{"compound": "cubic perovskite lanthanum aluminium oxide", "system": "under 12 GPa", "experimental value": "LaAlO3 (perovskite, R-3c) at ambient pressure: band gap = 5.6 eV", "method": "GW (G0W0@PBE)", "calculated minimum direct band gap [eV]": 5.032}
{"compound": "Ruddlesden-Popper Ba₂ZrS₄", "method": "HSE06@PBE", "calculated minimum direct band gap [eV]": 1.886}
{"compound": "Rb₄RhAuC₄", "space_group": "P3̄m1", "method": "optB88-vdW", "calculated minimum direct band gap [eV]": 0.637}
{"compound": "ScCu₃Al₂O₆", "space_group": "C2/m", "method": "GGA-PBE", "calculated minimum direct band gap [eV]": 2.043}
{"compound": "SnSe", "system": "sheet, on the lattice of GeSe", "method": "GLLB-SC", "calculated minimum direct band gap [eV]": 1.859}
{"compound": "ordered Sn₀.₂Si₀.₈C", "space_group": "P3m1", "method": "HSE06@PBE", "calculated minimum direct band gap [eV]": 3.402}
{"compound": "GeSi9", "space_group": "I-4", "system": "-0.8% biaxial strain in the (001) plane", "method": "GLLB-SC", "calculated minimum direct band gap [eV]": 1.506}
{"compound": "Ga2BAs3", "space_group": "Imm2", "system": "-3% biaxial strain in the (010) plane", "method": "HSE06@PBE", "calculated minimum direct band gap [eV]": 1.274}
{"compound": "BaSr₂Hf₃O₉", "space_group": "P4/mmm", "method": "r²SCAN", "calculated minimum direct band gap [eV]": 4.569}
{"compound": "AlBN₂", "space_group": "P4̄m2", "system": "-1% isotropic strain within the (110) plane", "method": "GGA-PBE", "calculated minimum direct band gap [eV]": 2.983}
{"compound": "ordered InTe₀.₂₅S₀.₇₅", "system": "freestanding sheet, in-plane strain: +1%, biaxial", "method": "GGA-PBE", "calculated minimum direct band gap [eV]": 1.871}
{"compound": "titanium(IV) oxide", "space_group": "P4₂/nmc", "experimental value": "TiO2 (anatase, I41/amd): smallest direct gap = 3.5 eV", "method": "r²SCAN0", "calculated minimum direct band gap [eV]": 5.067}
{"compound": "SnGeO2", "space_group": "P4mm", "method": "HSE06@PBE", "calculated minimum direct band gap [eV]": 2.488}
{"compound": "Ga₂AlAs₃", "space_group": "Imm2", "system": "+0.8% strain applied along the [010] axis", "method": "PBEsol+D3(BJ)", "calculated minimum direct band gap [eV]": 1.048}
{"compound": "ordered GeS₀.₂₅Se₀.₂₅Te₀.₅", "space_group": "Pm", "system": "-0.8% isotropic strain within the (001) plane", "method": "GGA-PBEsol", "calculated minimum direct band gap [eV]": 0.559}
{"compound": "HfSiN2O", "space_group": "P21", "system": "on the lattice of GeSiN2O", "method": "PBE+U", "calculated minimum direct band gap [eV]": 3.320}
{"compound": "Cs₄TiGeCl₁₂", "space_group": "R3̄m", "system": "under 8 GPa", "method": "HSE03", "calculated minimum direct band gap [eV]": 3.134}
{"compound": "ZnSc₂Se₄", "system": "freestanding sheet", "method": "GGA-PBE", "calculated minimum direct band gap [eV]": 1.232}
{"compound": "α-beryllium dichloride", "method": "LDA (VWN)", "calculated minimum direct band gap [eV]": 6.355}
{"compound": "ordered In₀.₇₅Ga₀.₂₅Se₀.₇₅S₀.₂₅", "space_group": "P3m1", "system": "-1% isotropic strain within the (0001) plane", "method": "GLLB-SC", "calculated minimum direct band gap [eV]": 1.313}
{"compound": "indium(II) sulfide", "system": "freestanding sheet", "method": "HSE06@PBE", "calculated minimum direct band gap [eV]": 2.809}
{"compound": "orthorhombic bismuth(III) fluoride", "system": "+2% isotropic strain within the (001) plane", "method": "HSE06@PBE", "calculated minimum direct band gap [eV]": 6.766}
{"compound": "B3PAs2", "space_group": "Imm2", "method": "GW (G0W0@PBE)", "calculated minimum direct band gap [eV]": 2.496}
{"compound": "ScLuGa2O6", "space_group": "P-3m1", "system": "at 5 GPa", "method": "TPSS", "calculated minimum direct band gap [eV]": 3.351}